Simulation summary

| crystal | space group | system | theory | remark | result | measured |
|---|---|---|---|---|---|---|
| rhombohedral WTi2Si2C5 | #160 | - | rMS-RPBEl | - | electronic DOS in a window of about ±0.4 eV centered on the Fermi energy 0.272 states/eV per atom | - |
| Hf3N4 | C2/m | (001) surface, 5.4 Å film | HSE06 | - | computed E_g 2.80 eV | bulk Hf3N4 (cubic Th3P4 type, I-43d): band gap 1.8 eV (nearly direct; spectroscopy combined with theory, soft X-ray spectroscopy) |
| rhombohedral Ta3WO6 | #146 | Hf atom occupying a Ta lattice site (Hf_Ta) (site 3 of 3), 1 in 12 | r2SCAN | - | average distance from the impurity site to the 6 nearest atoms 2.101 Å | - |
| YbNiGa | Pnma | (001) surface, 7.3 Å film | PBEsol | - | specific surface energy 1.48 J/m² | - |
| cubic LiBa2RuO6 | #225 | (110) slab, 8.5 Å film | HSE06 | doubtful: it includes the strain energy of another functional's geometry | specific surface energy 0.44 J/m² | - |
| hexagonal Ti5Si3O | #193 | Zr atom occupying a Ti lattice site (Zr_Ti) (8-fold site), 10% Zr | PBEsol | - | electronic DOS in a window of about ±0.4 eV centered on the Fermi energy 0.556 states/eV per atom | - |
| NaAg5As2S8 | Pm | - | r2SCAN | doubtful | directionally averaged hole effective mass (harmonic mean) 0.621 mₑ | - |
| Sc2Si3 | Fdd2 | - | r2SCAN | - | electronic DOS in a window of about ±0.2 eV centered on the Fermi energy 0.353 states/eV per atom | - |
| Mo2GaC MAX phase | - | Ag atom occupying a Mo lattice site (Ag_Mo), 25% Ag | HISS | - | electronic DOS in a window of about ±0.4 eV centered on the Fermi energy 0.417 states/eV per atom | - |
| orthorhombic Cd8S7Se | #25 | neutral S on the Cd site (S_Cd) (site 5 of 6), 32-atom cell | vdW-DF-cx | - | computed largest spacing between adjacent energy levels near the Fermi level 0.574 eV; computed electronic gap between occupied and empty levels 0.574 eV | - |
| tetragonal RuRh2Pt | #119 | (100) slab, 9.5 Å film | vdW-DF-cx | doubtful | electronic DOS in a window of about ±0.2 eV centered on the Fermi energy 1.500 states/eV per atom | - |
| hexagonal ZrMoN2 | #187 | neutral N vacancy defect (Vac_N) (next to 2 Mo and 3 Zr), 32-atom cell | r2SCAN+SOC | - | electronic DOS in a window of about ±0.4 eV centered on the Fermi energy 0.409 states/eV per atom | - |
| Zr6PdIn | I4/mmm | - | HSE12s | - | computed E_g 0.00 eV | - |
| tetragonal Ba2Au | #140 | (100) slab, 3.9 Å film | HSEsol | - | electronic DOS in a window of about ±0.2 eV centered on the Fermi energy 0.687 states/eV per atom | - |
| rhombohedral Sr2IrZn | #160 | La atom occupying a Sr lattice site (La_Sr) (site 1 of 2), 1 in 14 | r2SCAN | - | energy of substitution -0.47 eV | - |
| Mg2YCu2Ge2 | R-3m | (11-20) surface, 4.2 Å film | r2SCAN | - | electron work function 3.90 eV | - |